La2PdIn2 (space group C2/m), (010) surface, 8.0 Å film by r2SCAN+SOC → work function 2.94 eV
ZnAgGd2 (space group P4/mmm), (110) slab, 7.6 Å thin film by PBEsol+U+SOC (remark: doubtful: it includes the strain energy of another functional's geometry) → surface energy 1.12 J/m²
Ni8P (space group I4/mmm) by PET-OMat-S (machine-learned potential) → shear modulus (Hill average) 59.67 GPa, Young's modulus (Hill average) 163.1 GPa, elastic constant C11 317.4 GPa, elastic constant C12 108.5 GPa, elastic constant C13 182.7 GPa, elastic constant C33 252.8 GPa
Nb2Ti2C3N (space group R-3m), (11-20) slab, 4.6 Å thin film by r²SCAN → mean distance to the nearest neighbour 2.118 Å, distance between the film's outermost nuclei 3.200 Å, shortest distance between two atoms 2.039 Å
Sn4PbTe5 (space group C2/m), silver on the tin site (site 2 of 2), site fraction 1/12 by HSE06 → theoretical widest gap near the Fermi level 0.368 eV, theoretical gap between filled and empty levels 0.000 eV
Al3Ru8Ti5 (space group P2/m), neutral ruthenium on the aluminum site (site 1 of 2), 32-site supercell, all Δμ = 0 relative to the elemental phases by r²SCAN → defect formation energy 2.51 eV
GaAgP2S6 (space group C2), nanosheet, 2-layer-thick film by TASK → theoretical smallest direct gap 2.257 eV
MgZr2Pt (space group P4mm), (110) surface, 4.7 Å film by PBEsol → density of states within about 0.2 eV of the Fermi level 1.182 states/eV per atom